First-principles data

Compound; Case; Theory; Remark; Result
clean Cu(111); "reaction [C8H17O3P]H* + Ru(EtCp)2 → [C8H17O3P]Ru(EtCp)* + EtCpH (Ru(EtCp)2 = bis(ethylcyclopentadienyl)ruthenium) at a full inhibitor layer of octylphosphonic acid (bound by OctPO3H2 → PC8H18O3* + ½ H2; 5.4 per nm²), lateral cell area: 1.48 nm²"; optB88-vdW//r2SCAN+rVV10; "not checked against measurements; from a constrained structure, not a true saddle"; "transition-state energy (relative to the separated reactants) 10.87 eV; activation barrier (from the adsorbed state) 11.51 eV"
aminated m-HfO₂(001) with 3.8 bridging NH₂/nm² and 3.8 bridging OH/nm²; "reaction N-H* + HfCl4 → N-HfCl3* + HCl at a full inhibitor layer of aniline (bound by aniline + NH2* → C6H6N* + NH3; 3.8 per nm²), less one molecule per cell,, lateral cell area: 1.06 nm²"; r2SCAN+rVV10; "not checked against measurements; the slab has a lower form"; "transition-state energy (relative to the separated reactants) -0.59 eV; activation barrier (from the adsorbed state) 1.37 eV; shift of the transition-state energy by the inhibitor (inhibited less uninhibited surface, each at its best site) 0.36 eV; reaction energy (from the separated reactants to the adsorbed products) -1.02 eV; reaction energy (from the separated reactants to the separated products) -0.60 eV"
amorphous SiO₂ with 4.1 OH per 100 Å² of surface; "reaction O-[C10H23Si]* + Ru(EtCp)2 → O-Ru(EtCp)* + [C10H23Si]EtCp (Ru(EtCp)2 = bis(ethylcyclopentadienyl)ruthenium) at a full inhibitor layer of (dimethylamino)dimethyl(octyl)silane (bound by SiMe2(nOct)(NMe2) + H* → SiC10H23* + C2H7N; 2.8 per nm²), less one molecule per cell,, lateral cell area: 1.45 nm²"; optB88-vdW//r2SCAN+rVV10; "not checked against measurements; from a constrained structure, not a true saddle; one patch of a glass that a learned potential made; the reference layer relaxed to a lower form; the slab has a lower form"; "transition-state energy (relative to the separated reactants) 4.28 eV; activation barrier (from the adsorbed state) 5.48 eV"
(2×1)-O/W(110) with 1/2 ML of O at 3-fold sites; "reaction MoCl5 → MoCl4* + Cl* at a full inhibitor layer of aniline (bound by aniline → C6H6N* + ½ H2; 3.5 per nm²), less one molecule per cell,, lateral cell area: 1.70 nm²"; optB88-vdW//r2SCAN+rVV10; "not checked against measurements; an unconfirmed saddle; its electronic state is in doubt"; "transition-state energy (relative to the separated reactants) -1.71 eV; activation barrier (from the adsorbed state) 0.48 eV"